formula & symmetry & theory & remark & total energy with respect to the P213 structure [meV atom⁻¹] \\
\hline
CoSi & P6_3/mmc & r2SCAN meta-GGA & doubtful: it includes the strain energy of another functional's geometry & 261.9 \\
RuSi & F-43m & DFT (PBEsol) & doubtful: it includes the strain energy of another functional's geometry & 1115 \\